Calculated properties

[PBEsol] BaZrS3 (space group #65) (remark: doubtful): electron band mass = 0.27 m₀
[LDA] Al2Ga2AsSb3 (space group #25) (remark: doubtful: the gap is so narrow that the bands may be inverted): electron band mass = 0.11 m₀
[TASK] Cs2AuCuSe2 (space group #12): electron band mass = 0.42 m₀
[r2SCAN] K2AcSbTe4 (space group #10) (remark: doubtful): electron band mass = 0.25 m₀
[mBJ] SrMg2P2O8 (space group #147): electron band mass = 0.57 m₀
[r2SCAN] CsKBr2 (space group Fm-3m): electron band mass = 0.34 m₀
[HISS] GaIn4As5 (space group #8): electron band mass = 0.05 m₀
[SCAN+rVV10] Cd6Te5Se (space group #8): electron band mass = 0.07 m₀
[r2SCAN] LiNaNb2S6 (space group #25): electron band mass = 0.30 m₀
[PBEsol] RbNaZnO2 (space group #12): electron band mass = 0.28 m₀
[r2SCAN] KRb3Ge2As4 (space group #8): electron band mass = 1.05 m₀
[HISS] ZnIn3AsS4 (space group #1): electron band mass = 0.20 m₀
[r2SCAN] Na3CdH5 (space group #140): electron band mass = 0.60 m₀
[PBEsol] LiAgAl2S4 (space group #82): electron band mass = 0.27 m₀
[vdW-DF-cx] RbVBr6 (space group #12) (remark: doubtful: the gap is so narrow that the bands may be inverted): electron band mass = 1.90 m₀
[HSE06] YPdP (space group F-43m): electron band mass = 0.41 m₀